DFT results

| compound | space group | functional | Nb 4d PDOS per atom integrated over occupied states | Nb 4d-band center vs. EF (occupied states) [eV] | Ni 3d PDOS per atom integrated over occupied states | Ni 3d-band center vs. EF (occupied states) [eV] | Pt 5d PDOS per atom integrated over occupied states | Pt 5d-band center vs. EF (occupied states) [eV] |
|---|---|---|---|---|---|---|---|---|
| NbNiPt14 | P4/mmm | r2SCAN meta-GGA | 4.0 | -3.89 | 8.7 | -2.08 | 8.9 | -3.49 |